First-principles data

the surface reaction SiHI2(a) → SiI2(a) + H(a) on the Si termination of hexagonal MoSi2(10-11) was studied in rev-vdW-DF2 (remark: the saddle has no imaginary mode on a rigid slab; the barrier may be too low, as DFT didn't follow the whole path), where its Si-H separation at the saddle point for the dissociating bond equals 1.77 Å, its net Bader charge on the adsorbate in the activated complex equals -0.42 e and its ZPVE correction to the forward barrier height equals -0.07 eV.
the reaction SiH4* + Br* → SiH3* + HBr* on Si-terminated C49-TiSi2(021) (axes a < c < b) was studied in rev-vdW-DF2 (remark: DFT didn't follow the whole path), where its Si-H separation at the saddle point for the dissociating bond equals 2.13 Å, its forming H-Br bond distance at the TS equals 1.74 Å, its absolute value of the transition-state imaginary frequency, frozen slab equals 545 cm-1, its net Bader charge on the adsorbate in the activated complex equals -0.43 e and its ZPVE correction to the forward barrier height equals -0.13 eV.
the splitting of surface-bound SiH2N(C(CH3)(NCH3))(CH3) into surface-bound SiHN(C(CH3)(NCH3))(CH3) and one hydrogen adatom on the NiSi(111) face terminated by both nickel and silicon was studied in rev-vdW-DF2 (remark: the barrier may be too low, as DFT didn't follow the whole path), where its Si-H separation at the saddle point for the dissociating bond equals 2.15 Å, its absolute value of the transition-state imaginary frequency, frozen slab equals 449 cm-1, its net Bader charge on the adsorbate in the activated complex equals -0.33 e and its ZPVE correction to the forward barrier height equals -0.06 eV.
*SiH3I → *SiH2I + *H on CoSi2(111) (Si-terminated) was studied in rev-vdW-DF2 (remark: the saddle is mainly another motion than the bond's breaking), where its Si-H separation at the saddle point for the dissociating bond equals 1.53 Å, its absolute value of the transition-state imaginary frequency, frozen slab equals 80 cm-1, its net Bader charge on the adsorbate in the activated complex equals 0.01 e and its ZPVE correction to the forward barrier height equals -0.04 eV.
Within rev-vdW-DF2, *SiHI3 → *SiI3 + *H on TaSi2(10-12) (Si-terminated) is found to have a Si-H separation at the saddle point for the dissociating bond of 1.60 Å, an absolute value of the transition-state imaginary frequency, frozen slab of 161 cm-1, a net Bader charge on the adsorbate in the activated complex of -0.22 e and a ZPVE correction to the forward barrier height of -0.03 eV.
Within rev-vdW-DF2, the surface reaction SiH4_ads + I_ads → SiH3_ads + HI_ads on Si-terminated NbSi2(10-12) (remark: a lower path, on which other bonds change too, may exist) is found to have a Si-H separation at the saddle point for the dissociating bond of 2.53 Å, a forming H-I bond distance at the TS of 1.90 Å, an absolute value of the transition-state imaginary frequency, frozen slab of 505 cm-1, a net Bader charge on the adsorbate in the activated complex of -0.64 e and a ZPVE correction to the forward barrier height of -0.12 eV.
Within rev-vdW-DF2, the reaction SiH2CH3* → SiHCH3* + H* on Cu(111) is found to have a Si-H separation at the saddle point for the dissociating bond of 2.16 Å, an absolute value of the transition-state imaginary frequency, frozen slab of 533 cm-1, a net Bader charge on the adsorbate in the activated complex of 0.04 e and a ZPVE correction to the forward barrier height of -0.08 eV.
Within rev-vdW-DF2, bond scission in SiH2CH3* yielding SiHCH3* + H* on Si-terminated TiSi(210) (axes chosen so that b < c < a) is found to have a Si-H separation at the saddle point for the dissociating bond of 2.00 Å, an absolute value of the transition-state imaginary frequency, frozen slab of 578 cm-1, a net Bader charge on the adsorbate in the activated complex of -0.58 e and a ZPVE correction to the forward barrier height of -0.08 eV.
Within rev-vdW-DF2, the elementary step cyclo[CH(SiH2)CHCHCHCH]_ads → cyclo[CH(SiH)CHCHCHCH]_ads + H_ads at the Si-terminated NiSi2(111) surface (remark: the saddle has no imaginary mode on a rigid slab; the barrier may be too low, as DFT didn't follow the whole path) is found to have a Si-H separation at the saddle point for the dissociating bond of 2.01 Å, a net Bader charge on the adsorbate in the activated complex of -1.23 e and a ZPVE correction to the forward barrier height of -0.08 eV.
SiH2Cl2(ads) → SiHCl2(ads) + H(ads) on the Mo(321) surface was studied in rev-vdW-DF2 (remark: it probably has a faster way to split; the saddle is mainly another motion than the bond's breaking; further bonds break past the saddle), where its Si-H separation at the saddle point for the dissociating bond equals 1.54 Å, its absolute value of the transition-state imaginary frequency, frozen slab equals 140 cm-1, its net Bader charge on the adsorbate in the activated complex equals -0.25 e and its ZPVE correction to the forward barrier height equals -0.07 eV.
Within rev-vdW-DF2, *SiHCl2 → *SiCl2 + *H on Mo5Si3(110) (Si-terminated) is found to have a Si-H separation at the saddle point for the dissociating bond of 2.79 Å, an absolute value of the transition-state imaginary frequency, frozen slab of 629 cm-1, a net Bader charge on the adsorbate in the activated complex of -0.81 e and a ZPVE correction to the forward barrier height of -0.06 eV.